According to PBE0-D3(BJ)//ωB97X-D3(BJ), the gas-phase protolysis Ti(N(CH3)2)2Cl2 + CH3OH → Ti(N(CH3)2)2(CH3O)Cl + HCl (remark: the same calculation in ωB97M-V missed its lab check on transition metals' reaction enthalpies) has a reaction enthalpy at 298 K of 20.6 kJ/mol.